Computed values

We ran r2SCAN+rVV10 on Na2PdSe2 (Immm, #71) and found that its net magnetic moment is 0.0 μB per atom. We ran r2SCAN meta-GGA on Sc29S35 (R-3) and found that its density is 3.23 g/cm³, its energy above competing phases is 86 meV/atom, its cohesive energy is 5.57 eV/atom and its states at Fermi level is 0.39 per eV per atom. We ran r2SCAN meta-GGA on the (110) face of CoCrO4Sc (P4122, #91) and found that its work function is 4.1 eV. When AsO5V (P21/c, #14) is calculated with r2SCAN+rVV10, the volume is 13 Å³ per atom. When GdMn8O48Se8Sr7 (P1, #1) (gap: own, wavelength: 589, thickness: 500) is calculated with r2SCAN+U with independent particles and r2SCAN+U's gap, where absorption reaches 1 per μm (remark: 1.81 eV above the gap), the photon energy at which absorption reaches 1 per μm is 2.84 eV. We ran r2SCAN+rVV10 on the (001) surface of MoTeSe (P21/c) and found that its surface energy is 0.2 J/m². When LiMg3N4SrY (P3m1, #156) is calculated with r2SCAN meta-GGA, the bulk modulus is 115 GPa. We ran r2SCAN meta-GGA on LaNb3O9 (Pna21, #33) and found that its density is 5.88 g/cm³, its energy above competing phases is -1 meV/atom and its cohesive energy is 6.89 eV/atom.